At the rev-vdW-DF2 level, a sheet of Ge4S2SeTe (Pm) (1 layer) shows a formation energy per atom of -0.13 eV/atom.